With LDA, we obtain for Kr in Im-3m (at 4 GPa) a V/N of 30 Å³ per atom. With r²SCAN, we obtain for CuGa4AlTe8 in P-42m a V/N of 30 Å³ per atom. Calculations on Au₅Cr in C2/m, #12 (+2% uniaxial strain along [001]) with GGA-PBEsol yield a V/N of 17 Å³ per atom. Calculations on Cu₄Zr₆TiY in I4mm, #107 with GGA-PBEsol yield a V/N of 19 Å³ per atom.